diamond cubic elemental silicon, substitutional vanadium impurity, charge 0, spin 1/2, about D2d symmetry, nucleus: V with 4 Si at 2.45 to 2.46 Å, part of the defect and with the most spin / PBEsol on HSE06 geometries (remark: the ground state is unsure; not a gapped ground state in this method; sensitive to the k-mesh) / Voronoi spin population of the atom: 1.485 electrons
4H-carborundum (space group P63mc), complex of a F substitutional on C and the C vacancy, 4H polytype, charge +2, spin 1/2, on the quasi-cubic site of C and the quasi-cubic site of C, about C1 symmetry, nucleus: F with 2 Si at 1.88 to 1.90 Å, part of the defect, 3.73 Å from the atom with the most spin / PBEsol on HSE06 geometries / Voronoi spin population of the atom: -0.001 electrons